compound; symmetry; method; result
Ti2VCu; P4/mmm; r2SCAN meta-GGA; "σ_abs/V for a small spherical nanoparticle in water at λ = 400–700 nm 13 μm²/μm³; σ_abs/V for a small spherical nanoparticle in water at λ = 700–1350 nm 5.8 μm²/μm³"
Rb6TcP4; P6_3mc; r²SCAN+rVV10; net spin moment 0.00 μ_B/atom
SrCaZn; I4mm; r2SCAN meta-GGA; "magnitude of CQ(Ca) 1.06 MHz; highest pure quadrupole resonance frequency of calcium 0.228 MHz; main component Vzz of the EFG tensor at Zn -0.05 ×10²¹ V/m²; η of the EFG at Zn 0.00; magnitude of CQ(Zn) 0.139 MHz; highest pure quadrupole resonance frequency of zinc 0.042 MHz"
YHf2Zr3N6; C2/m; r2SCAN meta-GGA; "imaginary part of the dielectric constant due to interband transitions at 3 eV 1.2; imaginary part of the dielectric constant due to interband transitions at 5 eV 3.9"
MnPt3O6; Cmmm; r²SCAN+U; heat of formation -1.04 eV/atom
MgFePt2; P4/mmm; r2SCAN meta-GGA; "mean atoms-in-molecules (AIM) basin volume for Mg 5.3 Å3; mean atoms-in-molecules (AIM) basin volume for Fe 9.6 Å3; mean atoms-in-molecules (AIM) basin volume for Pt 22.2 Å3"
LaFeP; P4/nmm; r²SCAN+rVV10; "L* 75; CIE 1976 a* coordinate -2; yellowness (b*) 6; C*ab 7"
Sr2Rh3Ga; R-3m; r2SCAN meta-GGA; DOS at EF 0.40 per eV per atom
BiIn2Se4; I4/m; r²SCAN+rVV10; cell volume per atom 29.7 Å^3/atom
C12H10N2S6; P-1; r²SCAN+rVV10 shifted to the HSE06 gap; "calculated absorption edge offset above Eg 0.07 eV; photon energy hν at the 10 per micron onset of direct absorption 3.44 eV; direct absorption coefficient at 589 nm 0.00 per μm; maximum theoretical PV efficiency for a 0.5-micrometer-thick absorber (direct absorption only) 19.1 %"
Mg4NiZn3; P4/mmm; r2SCAN meta-GGA; "second-order elastic constant C11 84.5 GPa; second-order elastic constant C12 58.7 GPa; second-order elastic constant C13 56.5 GPa; second-order elastic constant C33 79.4 GPa; second-order elastic constant C44 62.7 GPa; second-order elastic constant C66 63.6 GPa"
AgCu2F6; C2/m; r²SCAN+U; "4d orbital population per Ag atom (occupied states) 9.3; normalized first moment of the occupied Ag 4d projected density of states about the VBM -2.08 eV; 3d orbital population per Cu atom (occupied states) 9.1; normalized first moment of the occupied Cu 3d projected density of states about the VBM -2.96 eV; 2p orbital population per F atom (occupied states) 5.7; normalized first moment of the occupied F 2p projected density of states about the VBM -3.26 eV"